- Ba2MgSn6 (10-10) surface (#164), 12.0 Å slab: HSE (remark: doubtful: it includes the strain energy of another functional's geometry) γ_surf 0.40 J m⁻²